Simulation summary

When a (001) slab of Y₇Mg₂H₁₀ (space group I4/mmm) is calculated with r²SCAN, the surface energy γ is 1.05 J m-2.